Calculated properties

According to r²SCAN on r²SCAN+rVV10 geometries, a surface O atom (bonded to H and Si, and to Al of the adsorbate; donating an H bond to O; 1.3 Å below the adsorbate-free surface's top heavy atom) beside intact adsorbed AlMe2Cl on amorphous Si₂N₂O surface with NH₂, OH and NH densities of 1.7, 3.4 and 3.4 nm⁻², respectively (θ = 0.85 nm⁻²) (remark: one small patch, and a learned potential made the glass; the surface is metastable, as it has a lower form) has a Bader charge on O in the ground state of -1.57 e and a final-state Bader charge of O, including the core-hole charge of -0.93 e.